Calculations on In5NP3As (space group Imm2, No. 44) with PET-OMat-S (machine-learned potential) yield a bulk modulus of 63 GPa.
With MACE-MPA-0 (machine-learned potential), we obtain for VMoSi4 (space group F222) a bulk modulus of 217 GPa.
Calculations on TaRuCoAl (space group P4mm) with r2SCAN yield a bulk modulus of 224 GPa.
With PET-OMat-S (machine-learned potential), we obtain for MnFeCo2Ni4 (space group C2/m, No. 12) a bulk modulus of 183 GPa.
Calculations on ScRh6C2Te2 (space group Pm, No. 6) with PET-OMAD-S (machine-learned potential) yield a bulk modulus of 140 GPa.
With MACE-MPA-0 (machine-learned potential), we obtain for ordered CuS0.5Se0.5 (space group P3m1, No. 156) a bulk modulus of 66 GPa.
Calculations on ordered MgS0.2Te0.8 (space group R3m, No. 160) with MACE-MPA-0 (machine-learned potential) yield a bulk modulus of 41 GPa.
Calculations on MgHgSeTe (space group Pmm2, No. 25) with PET-OMat-S (machine-learned potential) yield a bulk modulus of 38 GPa.